First-principles data

At the r2SCAN level, LaMnCuC in P4/nmm, no. 129 shows an E_form of -0.10 eV per atom.